## BN, lattice B atom given an initial recoil energy, hexagonal BN structure, atom with 3 N neighbours, 192 atoms at 0 K, lattice from r2SCAN+rVV10, recoil direction [-1 0.31 0.69 0.57] (47° from a bond), passing 0.8 Å from the N atom 4.0 Å along the path, one run with a 42.8 eV recoil
PBEsol on r²SCAN geometries results
remark: not checked against measurements
maximum potential energy along the trajectory relative to the perfect crystal: 32.38 eV

## wurtzite AlN with Sr on 8.33% of the cation sites and Ti on 8.33% of the cation sites, stress-free, one quasi-random Al40Sr4Ti4N48 cell, lowest unconstrained path found for polarization reversal in 48 formula units
r²SCAN+rVV10 results
transition-state volume per cation: 22.63 Å³
axial ratio c/a of the saddle-point configuration: 1.580
computed band gap (at the transition state): 1.6 eV

## O-site F in amorphous Ga-Zn mixed oxide ([Ga]:[Zn] = 5:1), at an O site with original Ga–O bond lengths of 1.83, 1.84 and 1.92 Å
HISS results
remark: a learned potential made the glass; not checked against measurements; one site in one model; one of its charges may have a lower form; the ion has left its site, so it's more like an interstitial near a neutral vacancy; includes a lasting rearrangement of the glass
(-/+) transition level below the conduction band: 0.53 eV

## gas-phase reaction CuCl + GeH₃ → Cu + GeH₃Cl
r²SCAN-D4//ωB97X-D3(BJ) results
remark: the same calculation in ωB97M-V missed its lab check on transition metals' reaction enthalpies
ΔH_rxn at 298 K: -37.4 kJ mol⁻¹

## MgZnSe2 in P-4m2, Cr on Mg's site, an ordered alloy
r²SCAN+rVV10 results
distance between Cr and its nearest neighbor Se in the -1 charge state: 2.55 Å
displacement of Cr from the lattice site in charge state -1: 0.06 Å

## tungstenite (WS₂) in No. 194, (N_S + V_W) complex, 2H polytype, at the measured lattice, charge 0, Cs symmetry, atom: the defect's N, with 1 S and 2 W as neighbours
r²SCAN results
on-site IFC along the stiffest principal axis (rest of the lattice fixed): 19.8 eV/Å²
intermediate principal value of the onsite force-constant tensor Φ_ii (all other atoms clamped): 11.7 eV/Å²
minimum principal value of the onsite force-constant tensor Φ_ii (all other atoms clamped): 4.97 eV/Å²

## a-SiO₂ (4.1 OH/nm²), band of the bend of OH bonded to Si (mixed with the Si-O stretch of OH bonded to Si; the lower in wavenumber of 2 such; 2 modes per cell) at the reacting site after the step O-H* + SiMe3Cl → O-SiMe3* + HCl, 1.5 nm² supercell
r²SCAN+rVV10 results
remark: such values missed their lab check in r2SCAN+rVV10; one small patch, and a learned potential made the glass; the product may have lower forms
lowest harmonic frequency in the band: 894 1/cm
highest harmonic frequency in the band: 925 1/cm
harmonic frequency (E ⊥ surface): 895 1/cm
harmonic wavenumber for an electric field parallel to the surface: 916 1/cm

## gaseous Mg(NMe2)2, name: bis(dimethylamido)magnesium
binary-encounter-Bethe (BEB) theory on G0W0 levels//ωB97X-D3(BJ) results
remark: not checked against measurements
electron-impact TICS at 50 eV: 20.1 Å²
electron-impact TICS at 70 eV: 20.9 Å²
electron-impact TICS at 100 eV: 20.1 Å²
electron-impact TICS at 200 eV: 15.6 Å²
electron-impact TICS at 500 eV: 9.04 Å²
electron-impact TICS at 1000 eV: 5.44 Å²

## a-InGaO (In:Ga = 1:5), Ga atom (bonded to 4 O; 2.33 Å from the defect) at interstitial H (charge +1; as a hydroxyl; nearest metals Ga at 2.3 Å, Ga at 2.5 Å, Ga at 2.6 Å, Ga at 2.7 Å and Ga at 2.9 Å)
LAK on r²SCAN geometries results
remark: such values missed their lab check; a learned potential made the glass
C_Q(⁷¹Ga): 20.6 MHz

## gaseous GaCpMe, name: (cyclopentadienyl)(methyl)gallium
binary-encounter-Bethe (BEB) theory on G0W0 levels//ωB97X-D3(BJ) results
remark: not checked against measurements
electron-impact TICS at 8 eV: 0.168 Å²
electron-impact TICS at 10 eV: 0.986 Å²
electron-impact TICS at 12 eV: 2.09 Å²
electron-impact TICS at 15 eV: 4.25 Å²
electron-impact TICS at 20 eV: 8.38 Å²
electron-impact TICS at 30 eV: 14.1 Å²

## adsorbate-free Mo (110) facet, C atom (bonded to O and S, and to 2 Mo of the surface) of intact adsorbed COS, surface coverage 0.89 nm⁻²
PBEsol ΔSCF on r²SCAN+rVV10 geometries results
remark: its lab check passed, but had no case like this; partly dissociated, with a bond stretched by over 18%; at best metastable, as a reacted form is lower
C 1s core-level binding energy relative to E_F (calibrated against one experimental peak): 285.05 eV

## oxygen ingress at the Si/Ti-terminated (0001) face of Ti₅Si₃, most weakly bound atom of a 4.2 atoms/nm² O adlayer (2 per cell), the rest remaining adsorbed, from its most stable subsurface site within 2.15 Å of the surface to its most stable site at a depth of 2.15–4.3 Å
RPBE on rescaled rev-vdW-DF2 geometries results
remark: not checked against measurements
zero-point-exclusive overall barrier height: 1.87 eV

## wurtzite BeO in No. 186, V_Be-mediated Zn_Be diffusion, path: the lowest for long-range travel within one plane, charge -2
HSE06 results
remark: a rival form or path lies close; not checked against measurements
migration volume (positive if pressure raises the barrier): -0.2 Å³
dE_m/dε for in-plane biaxial strain, (001) plane (ε > 0 in tension): -7 meV/%
lower limit over orientations of the slope of hopping barrier versus tensile strain, uniaxial loading along [100]: -46 meV/%
largest (most positive) strain coefficient of the migration energy among orientations, under uniaxial tension along [100]: 65 meV/%

## a-InGaZnO (In:Ga:Zn = 2:3:1), O atom (bonded to 1 In and 2 Ga; 3.40 Å from the defect) at an O vacancy (charge +2; the missing O was bonded to 2 Ga and 1 Zn; nearest metals Ga at 2.0 Å, Zn at 2.1 Å, Zn at 2.7 Å, Ga at 3.2 Å and Ga at 3.2 Å)
HSE06 on r²SCAN geometries results
remark: such values missed their lab check; a learned potential made the glass; includes a lasting rearrangement of the glass; the sign means little, as η is near 1
¹⁷O quadrupole coupling constant (C_Q): 5.74 MHz

## hydroxylated α-Al2O3(0001), with 15.3 bridging OH per nm², C atom (in a molecule with no bond to the surface; bonded to 3 H and N; one of 2 alike) of intact adsorbed SiMe3(NMe2), coverage 0.73 per nm²
r²SCAN+rVV10 results
minimum C–H bond length: 1.09 Å
maximum C–H bond length: 1.10 Å
interatomic distance between bonded C and N atoms: 1.46 Å
z − z(top heavy atom of the adsorbate-free surface): 3.1 Å

## regular As-As bond with added NH near the interface of Al2O3 on As-terminated In0.5Ga0.5As(001), 1.2 Å beneath the top (001) surface of In₀.₅Ga₀.₅As, As-terminated, in contact with Al₂O₃, interface 1
HSE06 results
remark: one site in one model; one charge is only metastable; a lower structure may be missing; the passivant doesn't stay bonded at the defect; includes a wider rearrangement of the stack; this method missed its lab check
+2/+1 CTL relative to the In₀.₅Ga₀.₅As VBM: -0.30 eV

## polar orthorhombic (Pca21) HfO2 with In on 6.25% of the cation sites and compensating vacancies on 1.56% of the O sites, (001) film at +2% biaxial strain, one quasi-random Hf30In2O63 cell, uniform polarization reversal with the polar and spacer layers swapping roles
r²SCAN results
remark: the same calculation in r2SCAN+rVV10 missed its lab check; real films switch at far lower fields
intrinsic coercive field for forward switching, from the steepest slope of the energy path: 29.9 MV/cm
intrinsic switching field from the maximum slope of the energy path, backward: 38.1 MV/cm

## 4H-SiC(112̄0)/SiO₂ interface structure, Si atom (bonded to 1 N at 1.76 Å, 1 O at 1.79 Å and 2 C at 1.80 to 1.82 Å; bonded to the added N; 0.9 Å into the 4H-SiC from the interface) at N on C's site with added H (charge +2; 0.5 Å into the 4H-SiC from the interface) in a stack
HSE06 results
remark: one small model of the interface
ground-state intrinsic atomic orbital charge q_IAO of Si: 1.32 e

## beta-Ga₂O₃ in No. 12, (Fe_Ga + Si_Ga) complex, charge +1, spin 5/2, on the Ga site with 4 O at a mean 1.84 Å and the Ga site with 6 O at a mean 2.00 Å, about Cs symmetry, nucleus: O with 1 Si at 1.65 Å and 1 Fe at 2.10 Å, 2.1 Å from the atom with the most spin
DD-PBE0 on HSE06 geometries results
isotropic ¹⁷O HFCC: -9.74 MHz
anisotropic part b of the ¹⁷O hyperfine interaction (A∥ = a_iso + 2b): -2.42 MHz
e²qQ/h for ¹⁷O: -3.51 MHz
spin density integrated over the atom's Voronoi cell: 0.065 electrons

## GeSe₂ glass, one CH4 molecule, lowest-energy interstitial site of one cell, centre 3.27 Å from the nearest pristine host atom, shortest contact with the host H···Se 2.88 Å, static configuration
r²SCAN+rVV10 results
remark: a learned potential made the glass
13th highest harmonic frequency of the guest (host atoms fixed): 160 1/cm
14th highest harmonic frequency of the guest (host atoms fixed): 130 1/cm
15th highest harmonic frequency of the guest (host atoms fixed): 100 1/cm

## Ni₃Si in No. 221, vacancy-assisted Mn migration, Ni-site substitutional–vacancy pair, vacancy also on the Ni site
PBEsol on r²SCAN geometries results
remark: not checked against measurements
solute–vacancy binding energy (positive = attractive): 0.03 eV

## the reaction 1/2 [Al(N(CH3)2)3]2(g) + 1/2 [Cu(Me-amd)]2(g) → Cu(s) + Al(N(CH3)2)2(Me-amd)(g) + CH3NCH2(g) + 1/2 H2(g), Me-amd: N,N'-dimethylacetamidinate
optB88-vdW//rev-vdW-DF2 results
remark: this method missed its lab check, putting depositions too far uphill
electronic contribution to the reaction energy: 0.63 eV
Δ_rG at 200 °C, p_i = 1 bar for every gas: -0.92 eV
Δ_rG at 300 °C, p_i = 1 bar for every gas: -1.20 eV
Δ_rG at 400 °C, p_i = 1 bar for every gas: -1.48 eV

## WN in Pm-3m, interstitial Be
optB86b-vdW on r²SCAN geometries results
remark: not checked against measurements
solution energy of Be relative to bulk Be: -1.01 eV

## RuF5 adsorbed on Al-terminated RuAl(100) precovered with 2.8 CH3CH(CH2)CH3 per nm², 1.07 nm² cell
rev-vdW-DF2 results
remark: it may split as it lands
Bader net charge Q_ads: -3.00 e
adsorbate-induced work function change: 1.44 eV
highest-frequency harmonic mode of the adsorbate: 555 1/cm